First-principles data

| Compound | System | Functional | Remark | Result |
|---|---|---|---|---|
| Mo(110), with half a layer of O in threefold hollows (2×1) | Cl atom (in Cl4Ta; bonded to Ta, and to Mo of the surface) of reacted TaCl5 (split into Cl4Ta (on Mo and O) and Cl (on Mo)), coverage 0.89 per nm² | r2SCAN ΔSCF on r2SCAN+rVV10 geometries | not checked against measurements; other products may be lower | ΔEB(Cl 2p3/2) + Φ(adsorbate-free surface), relative to the average over 5 Cl bonded to Ta in gaseous TaCl5 -1.93 eV; initial-state part of the Cl 2p3/2 shift (relative to Cl bonded to Ta in gaseous TaCl5, a mean over 5 such atoms, after adding the adsorbate-free surface's work function) 0.38 eV; final-state (screening) part of the Cl 2p3/2 shift (relative to Cl bonded to Ta in gaseous TaCl5, a mean over 5 such atoms, after adding the adsorbate-free surface's work function) -2.31 eV |
| OH-terminated α-cristobalite SiO2(101) bearing 4.9 single Si–OH groups per square nanometer | Cl atom (bonded to Nb; Cl-Nb 2.26 Å) of intact adsorbed NbCl5, coverage 0.61 per nm² | HSE06 ΔSCF on r2SCAN+rVV10 geometries | not checked against measurements | EB(Cl 2p3/2) minus mean EB of the 5 Cl bonded to Nb in gaseous NbCl5 -0.53 eV |
| (2×2) phase of fcc-site O on Ir(111) at 1/4 ML coverage | Cl atom (bonded to Nb; Cl-Nb 2.28 Å; one of 2 alike) of intact adsorbed NbCl5, coverage 0.98 per nm² | PBEsol ΔSCF on r2SCAN+rVV10 geometries | not checked against measurements; partly dissociated, with a bond stretched by over 18%; at best metastable, as a reacted form is lower; a bond of the surface opens | ΔEB(Cl 2p3/2) + Φ(adsorbate-free surface), relative to the average over 5 Cl bonded to Nb in gaseous NbCl5 -2.11 eV |
| clean (001)-oriented monoclinic HfO2 surface | Cl atom (in AlCl2; bonded to Al, and to Hf of the surface) of reacted AlCl3 (split into AlCl2 (on Hf and O) and Cl (on Hf)), coverage 0.95 per nm² | r2SCAN ΔSCF on r2SCAN+rVV10 geometries | not checked against measurements; the surface is metastable, as it has a lower form; other products may be lower | chemical shift ΔEb of the chlorine 2p3/2 binding energy relative to chlorine bonded to aluminum in AlCl3 vapour -2.02 eV; Cl 2p3/2 binding-energy shift excluding final-state relaxation, relative to Cl bound to Al in gaseous AlCl3 -0.51 eV; Cl 2p3/2 BE shift due to final-state effects, referenced to Cl bound to Al in AlCl3 vapor -1.51 eV |
| hydroxylated α-Al2O3(0001) termination with 15.3 μ-OH/nm² | Cl atom (bonded to Sn; accepting 2 H bonds from O; one of 2 alike) of intact adsorbed SnCl2, coverage 0.73 per nm² | HSE06 ΔSCF on r2SCAN+rVV10 geometries | not checked against measurements | chemical shift ΔEb of the chlorine 2p3/2 binding energy relative to chlorine bonded to tin in SnCl2 vapour -3.00 eV |